Computed values

## GdCrVO6 in #9
r2SCAN+U results
V 3d orbital occupancy per atom: 2.8
band center ε_3d − E_VBM of occupied V states: -4.38 eV
O 2p orbital occupancy per atom: 4.8
band center ε_2p − E_VBM of occupied O states: -3.18 eV

## Sc5Ir2Sn4 in #55
r2SCAN results
Sn 5p orbital occupancy per atom: 3.0
Sn 5p-band center vs. EF (occupied states): -3.18 eV

## AuSO4 in #15
r2SCAN results
Au 5d orbital occupancy per atom: 9.2
band center ε_5d − E_VBM of occupied Au states: -2.88 eV
S 3p orbital occupancy per atom: 1.2
band center ε_3p − E_VBM of occupied S states: -7.59 eV
O 2p orbital occupancy per atom: 4.8
band center ε_2p − E_VBM of occupied O states: -4.51 eV

## Li3Mn3RhS8 in R-3m
r2SCAN results
Mn 3d orbital occupancy per atom: 5.2
Mn 3d-band center vs. EF (occupied states): -3.60 eV
Rh 4d orbital occupancy per atom: 7.8
Rh 4d-band center vs. EF (occupied states): -2.74 eV
S 3p orbital occupancy per atom: 4.8
S 3p-band center vs. EF (occupied states): -3.41 eV

## KMg2Cl5 in #63
r2SCAN results
K 3p orbital occupancy per atom: 6.0
band center ε_3p − E_VBM of occupied K states: -11.32 eV
Cl 3p orbital occupancy per atom: 5.8
band center ε_3p − E_VBM of occupied Cl states: -1.58 eV

## Na2NpCl5 in #63
r2SCAN+U results
Np 6d orbital occupancy per atom: 1.6
Np 5f orbital occupancy per atom: 4.2
band center ε_5f − E_VBM of occupied Np states: -0.27 eV
Cl 3p orbital occupancy per atom: 5.5
band center ε_3p − E_VBM of occupied Cl states: -2.96 eV

## Mn2VGa in #123
r2SCAN results
Ga 4p orbital occupancy per atom: 2.8
Ga 4p-band center vs. EF (occupied states): -3.57 eV

## K2U(PO4)2 in #147
r2SCAN+U results
K 3p orbital occupancy per atom: 6.0
band center ε_3p − E_VBM of occupied K states: -12.99 eV
U 6d orbital occupancy per atom: 1.4
band center ε_6d − E_VBM of occupied U states: -5.47 eV
U 5f orbital occupancy per atom: 2.7
band center ε_5f − E_VBM of occupied U states: -0.85 eV

## Ta4Nb2C3As3 in C2/c
r2SCAN results
Ta 5d orbital occupancy per atom: 3.9
Ta 5d-band center vs. EF (occupied states): -4.15 eV
Nb 4d orbital occupancy per atom: 4.2
Nb 4d-band center vs. EF (occupied states): -3.84 eV
C 2p orbital occupancy per atom: 3.3
C 2p-band center vs. EF (occupied states): -5.14 eV

## high-pressure cubic PdF2
r2SCAN results
Pd 4d orbital occupancy per atom: 8.3
band center ε_4d − E_VBM of occupied Pd states: -2.11 eV
F 2p orbital occupancy per atom: 5.6
band center ε_2p − E_VBM of occupied F states: -4.62 eV

## Ti3Co in #62
r2SCAN results
Ti 3d orbital occupancy per atom: 2.9
Ti 3d-band center vs. EF (occupied states): -1.47 eV
Co 3d orbital occupancy per atom: 7.9
Co 3d-band center vs. EF (occupied states): -2.28 eV

## C2H8I3NSn in #33
r2SCAN+rVV10 results
N 2p orbital occupancy per atom: 3.1
band center ε_2p − E_VBM of occupied N states: -8.65 eV
H 1s orbital occupancy per atom: 0.5
band center ε_1s − E_VBM of occupied H states: -6.31 eV
Sn 5s orbital occupancy per atom: 2.0
band center ε_5s − E_VBM of occupied Sn states: -5.39 eV

## Mg14ZnVO16 in #47
r2SCAN+U results
Zn 3d orbital occupancy per atom: 9.9
band center ε_3d − E_VBM of occupied Zn states: -7.01 eV
V 3d orbital occupancy per atom: 3.6
band center ε_3d − E_VBM of occupied V states: -1.10 eV
O 2p orbital occupancy per atom: 5.5
band center ε_2p − E_VBM of occupied O states: -4.96 eV

## Zr2CrPt in P4/mmm
r2SCAN results
Zr 4d orbital occupancy per atom: 3.0
Zr 4d-band center vs. EF (occupied states): -2.41 eV
Cr 3d orbital occupancy per atom: 5.2
Cr 3d-band center vs. EF (occupied states): -1.56 eV
Pt 5d orbital occupancy per atom: 8.9
Pt 5d-band center vs. EF (occupied states): -4.22 eV

## Fr2AgCl4 in #123
r2SCAN+rVV10 results
Ag 4d orbital occupancy per atom: 9.5
band center ε_4d − E_VBM of occupied Ag states: -3.59 eV
Cl 3p orbital occupancy per atom: 5.6
band center ε_3p − E_VBM of occupied Cl states: -1.92 eV

## Mg3Au4Ga in P4/mmm
r2SCAN results
Au 5d orbital occupancy per atom: 9.8
Au 5d-band center vs. EF (occupied states): -5.17 eV
Ga 4s orbital occupancy per atom: 1.5
Ga 4s-band center vs. EF (occupied states): -6.54 eV
Ga 4p orbital occupancy per atom: 2.9
Ga 4p-band center vs. EF (occupied states): -3.99 eV

## Rb2Ag2VTe4 in #21
r2SCAN+rVV10 results
Rb 4p orbital occupancy per atom: 6.0
Rb 4p-band center vs. EF (occupied states): -11.85 eV
Ag 4d orbital occupancy per atom: 9.9
Ag 4d-band center vs. EF (occupied states): -4.45 eV
V 3d orbital occupancy per atom: 3.8
V 3d-band center vs. EF (occupied states): -1.85 eV

## AsPO5 in #19
r2SCAN results
As 4s orbital occupancy per atom: 0.6
band center ε_4s − E_VBM of occupied As states: -11.09 eV
As 4p orbital occupancy per atom: 1.2
band center ε_4p − E_VBM of occupied As states: -7.20 eV
P 3p orbital occupancy per atom: 1.1
band center ε_3p − E_VBM of occupied P states: -5.88 eV

## NiPu2O8 in #12
r2SCAN+U results
Ni 3d orbital occupancy per atom: 8.1
band center ε_3d − E_VBM of occupied Ni states: -2.73 eV
Pu 6d orbital occupancy per atom: 1.5
band center ε_6d − E_VBM of occupied Pu states: -3.58 eV
Pu 5f orbital occupancy per atom: 4.8
band center ε_5f − E_VBM of occupied Pu states: -1.75 eV

## Hf3Te4 in #176
r2SCAN+rVV10 results
Hf 5d orbital occupancy per atom: 3.2
Hf 5d-band center vs. EF (occupied states): -2.89 eV
Te 5s orbital occupancy per atom: 1.7
Te 5s-band center vs. EF (occupied states): -12.23 eV
Te 5p orbital occupancy per atom: 4.3
Te 5p-band center vs. EF (occupied states): -3.91 eV

## Y6As3P2Te in #12
r2SCAN results
Y 4d orbital occupancy per atom: 2.0
As 4s orbital occupancy per atom: 1.5
As 4s-band center vs. EF (occupied states): -10.96 eV
As 4p orbital occupancy per atom: 4.0
As 4p-band center vs. EF (occupied states): -2.84 eV
P 3p orbital occupancy per atom: 4.0

## RuRhCuSi in F-43m
r2SCAN results
Si 3p orbital occupancy per atom: 2.7
Si 3p-band center vs. EF (occupied states): -4.61 eV

## Tl3Ba2PaS6 in C2/m
r2SCAN+rVV10 results
Pa 5f orbital occupancy per atom: 1.6
band center ε_5f − E_VBM of occupied Pa states: -1.06 eV
S 3p orbital occupancy per atom: 4.8
band center ε_3p − E_VBM of occupied S states: -1.63 eV

## CsSbO(OH)4 in #2
r2SCAN results
Cs 5p orbital occupancy per atom: 6.0
band center ε_5p − E_VBM of occupied Cs states: -5.54 eV
Sb 5s orbital occupancy per atom: 0.7
band center ε_5s − E_VBM of occupied Sb states: -7.93 eV
Sb 5p orbital occupancy per atom: 1.1
band center ε_5p − E_VBM of occupied Sb states: -4.34 eV

## Sc12Co5Al in #71
r2SCAN results
Sc 3d orbital occupancy per atom: 1.9
Sc 3d-band center vs. EF (occupied states): -1.39 eV
Co 3d orbital occupancy per atom: 8.0
Co 3d-band center vs. EF (occupied states): -1.74 eV
Al 3p orbital occupancy per atom: 3.0
Al 3p-band center vs. EF (occupied states): -1.62 eV

## La3Mg3Zn8 in #71
r2SCAN results
La 5d orbital occupancy per atom: 3.1
La 5d-band center vs. EF (occupied states): -1.80 eV
La 4f orbital occupancy per atom: 0.2
La 4f-band center vs. EF (occupied states): -1.16 eV
Zn 3d orbital occupancy per atom: 10
Zn 3d-band center vs. EF (occupied states): -7.26 eV

## Th3P4-type La3Te4
r2SCAN+rVV10 results
La 5d orbital occupancy per atom: 2.0
La 4f orbital occupancy per atom: 0.2
La 4f-band center vs. EF (occupied states): -2.43 eV
Te 5s orbital occupancy per atom: 1.7
Te 5s-band center vs. EF (occupied states): -12.18 eV
Te 5p orbital occupancy per atom: 4.4

## LaCoIrP2 in #119
r2SCAN results
Ir 5d orbital occupancy per atom: 7.8
Ir 5d-band center vs. EF (occupied states): -4.37 eV
P 3p orbital occupancy per atom: 3.5
P 3p-band center vs. EF (occupied states): -4.95 eV

## Ag3In2Ga5 in #15
r2SCAN results
Ga 4s orbital occupancy per atom: 1.2
Ga 4s-band center vs. EF (occupied states): -6.16 eV
Ga 4p orbital occupancy per atom: 2.1
Ga 4p-band center vs. EF (occupied states): -3.78 eV

## CaY8 in #139
r2SCAN results
Y 4d orbital occupancy per atom: 2.1
Y 4d-band center vs. EF (occupied states): -0.92 eV

## Y8InSn5 in #82
r2SCAN results
Y 4d orbital occupancy per atom: 1.9
Y 4d-band center vs. EF (occupied states): -1.61 eV
In 5s orbital occupancy per atom: 1.2
In 5s-band center vs. EF (occupied states): -5.32 eV
In 5p orbital occupancy per atom: 2.6
In 5p-band center vs. EF (occupied states): -1.11 eV

## Eu2InSbO7 in #74
r2SCAN results
Eu 5d orbital occupancy per atom: 1.1
band center ε_5d − E_VBM of occupied Eu states: -2.95 eV
Eu 4f orbital occupancy per atom: 6.2
band center ε_4f − E_VBM of occupied Eu states: -1.06 eV
In 5s orbital occupancy per atom: 0.5
band center ε_5s − E_VBM of occupied In states: -4.94 eV